Q: What does rMS-RPBEl give for neutral Se on the S site (site 1 of 2) in PtY8Se3S4 (R-3m) (64-site supercell)?
A: The N(E) within ~0.4 eV of E_F is 0.461 states/eV per atom.

Q: What does HSE06 give for Ga substituting for Al (14-fold site) in Al2CuIr (Cmme) (1 out of 24)?
A: The N(E) within ~0.4 eV of E_F is 0.066 states/eV per atom.